DFT results

GGA-PBEsol predicts that W self-diffusion in bulk bcc W (remark: the same calculation in r2SCAN missed its lab check) has a VFE of W of 3.39 eV and a tungsten self-interstitial formation energy of 10.66 eV.